{"formula": "orthorhombic HgMg₃S₂Se₂", "sg": "Pmm2, No. 25", "xc": "PET-OMat-S (machine-learned potential)", "volume [Å³/atom]": 26}
{"formula": "MgZn2O3", "sg": "Imm2", "case": "at 15 GPa", "xc": "vdW-DF-cx", "mean electron mass [m_e]": 0.25}
{"formula": "tetragonal Pt₂ThGe₂", "sg": "P4/nmm, No. 129", "case": "+2% biaxial strain in the (001) plane, other dimensions held", "xc": "PBEsol", "density of states within about 0.2 eV of the Fermi level [states/eV per atom]": 0.424, "energy relative to the unstrained cell [meV/atom]": 14.93, "mean in-plane stress, positive in tension [GPa]": 6.134}
{"formula": "hexagonal Pd₂Ge", "case": "+1.5% biaxial strain in the (10-10) plane", "xc": "PBE", "theoretical band gap [eV]": 0.0}
{"formula": "SrVSb2", "sg": "I4/mmm", "case": "+1% biaxial strain in the (110) plane, other dimensions held", "xc": "PBEsol", "net moment [μB/atom]": 0.0}
{"formula": "GeSi2O6", "sg": "C2", "xc": "rigid-ion Morse (force field)", "volume [Å³/atom]": 14}
{"formula": "monoclinic SnGe₂Si₃N₈", "sg": "Pm, No. 6", "case": "at 15 GPa", "xc": "optB88-vdW", "mean electron mass [m_e]": 0.45}
{"formula": "zircon-type hafnium(IV) silicate", "xc": "PBEsol", "theoretical band gap [eV]": 5.2, "measured": "HfSiO4 (amorphous): band gap 6.0 eV"}